silver gold gallium oxide (AgAu3Ga4O8) (R-3m, #166)
functional: PBEsol
average volume per atom: 11.9 Å³ per atom

La4PdAg3 (P4/mmm), (110) surface, 13.2 Å film
functional: r²SCAN+rVV10
remark: doubtful
D(E) averaged from about 0.2 eV below to about 0.2 eV above EF: 0.876 states/eV per atom

Ni3InBi intermetallic (P-6m2, #187)
functional: r²SCAN
average volume per atom: 16.2 Å³ per atom

RhPd6Pt2 intermetallic (Immm, #71)
functional: r²SCAN
mass density: 14.06 g/cm³
mean nearest-neighbor separation: 2.744 Å
unit-cell edge length a: 3.888 Å
b-axis lattice constant: 8.282 Å
cell length c: 8.299 Å
average distance d_avg from Pt to the 12 nearest atoms: 2.763 Å

K2H6CoP2O8 (C2/m, #12), S dopant on an O site (S(O)) (2-fold site), 1 out of 16
functional: GAM
net spin magnetization integrated over the cell: 6 Bohr magnetons
largest on-site spin moment: 2.660 Bohr magnetons

magnesium gallium oxide (R3m, #160)
functional: PBEsol
ω_max(Γ) of the simulation cell: 697.4 cm-1

Co2Cu5 (Immm), (100) surface, 4.9 Å film
functional: LDA
net magnetization: 0.46 μB/atom

A15 V3Pd, Ag dopant on a vanadium site (Ag(V)), 1 out of 24
functional: r²SCAN
D(E) averaged from about 0.4 eV below to about 0.4 eV above EF: 1.151 states/eV per atom

magnesium aluminum oxide (Cmcm, #63), P dopant on a Mg site (P(Mg)), 25% P doping
functional: r²SCAN+D3(BJ)
net spin magnetization integrated over the cell: 1 Bohr magnetons
largest on-site spin moment: 0.429 Bohr magnetons

Ca4PdAg intermetallic (P4/mcc, #124), Zn dopant on a Pd site (Zn(Pd)), 1 out of 4
functional: r²SCAN+rVV10
D(E) averaged from about 0.4 eV below to about 0.4 eV above EF: 0.669 states/eV per atom

La2Au4Ag3 intermetallic, (001) film, film thickness ~7 Å, plane indexed on the ordered lattice, Zn replacing the outermost Au atoms
functional: vdW-DF3-opt1
WF: 3.89 eV

Sr4Se3Te (I4/mmm)
functional: PBEsol
elastic constant C33: 102.4 GPa
elastic constant C44: 19.22 GPa
ω_max(Γ) of the simulation cell: 168.0 cm-1
ν (Hill average): 0.240
longitudinal acoustic velocity (polycrystalline average): 4.078 km/s
transverse acoustic velocity vT in polycrystalline form: 2.384 km/s

Ag4CuZn5 intermetallic (P4/mmm, #123), (110) face, t_film = 8.3 Å
functional: vdW-DF-C09
remark: doubtful
D(E) averaged from about 0.2 eV below to about 0.2 eV above EF: 0.212 states/eV per atom

MgHf2Ni9 intermetallic (C2/m, #12), Co dopant on a Ni site (Co(Ni)) (site 2 of 3), 1 out of 27
functional: r²SCAN
D(E) averaged from about 0.4 eV below to about 0.4 eV above EF: 0.849 states/eV per atom
electron spin polarization in an energy window around EF: -29.11 %
net spin magnetization integrated over the cell: 6.611 Bohr magnetons
largest on-site spin moment: 1.931 Bohr magnetons

VSnS3Se (Ima2)
functional: r²SCAN+rVV10
D(E) averaged from about 0.4 eV below to about 0.4 eV above EF: 0.459 states/eV per atom
electron spin polarization in an energy window around EF: 66.85 %
largest on-site spin moment: 1.258 Bohr magnetons

BaNi3Zn2 intermetallic (P6/mmm, #191)
functional: HSE06
D(E) averaged from about 0.4 eV below to about 0.4 eV above EF: 0.309 states/eV per atom

hafnium zirconium silver nitride (Hf2ZrAgN) (P4/mmm, #123), neutral B in an interstitial position (B(i)), supercell size: 30 atoms
functional: PBEsol
D(E) averaged from about 0.4 eV below to about 0.4 eV above EF: 0.502 states/eV per atom

ordered Sn0.375Ge0.3125Si0.3125 (P3m1, #156), In dopant on a Ge site (In(Ge)) (site 1 of 5), 1 out of 15
functional: PBEsol+D3(BJ)
calculated energy of the lowest unoccupied state relative to the highest occupied state: 0.000 eV

In2Ga2S3Se (R3m, #160), neutral vacant In site (Va(In)) (site 2 of 2), supercell size: 32 atoms
functional: r²SCANh
remark: doubtful: the moment doesn't fit the electron count, so bands are partly filled on this k-mesh
calculated widest band gap in the vicinity of the Fermi level: 1.597 eV
calculated energy of the lowest unoccupied state relative to the highest occupied state: 0.000 eV
net spin magnetization integrated over the cell: 0.750 Bohr magnetons
largest on-site spin moment: 0.251 Bohr magnetons

ordered Ba0.2Sr0.8O (C2/m, #12)
functional: MACE-MPA-0 (machine-learned potential)
remark: without LO-TO splitting
top zone-centre optical mode: 379 cm-1

NbWCrMn intermetallic (F-43m, #216), neutral vacant Mn site (Va(Mn)), vs. pure elements, 32 atoms/cell
functional: PBEsol
defect formation energy: 2.36 eV

LiPd2 intermetallic (Fd-3m, #227), neutral vacant Pd site (Va(Pd)), supercell size: 24 atoms
functional: r²SCAN
D(E) averaged from about 0.4 eV below to about 0.4 eV above EF: 0.568 states/eV per atom

lithium manganese fluoride (LiMnF4) (P21/c, #14), (010) face, t_film = 7.0 Å
functional: HSE06
largest on-site spin moment: 3.461 Bohr magnetons

In3Ga2P2Sb3 (R3m, #160)
functional: PBEsol
shear modulus (VRH average): 24.89 GPa
aggregate Young's modulus Y (VRH): 64.42 GPa
elastic constant C11: 85.06 GPa
elastic constant C12: 36.48 GPa
elastic constant C13: 30.83 GPa
elastic constant C33: 104.0 GPa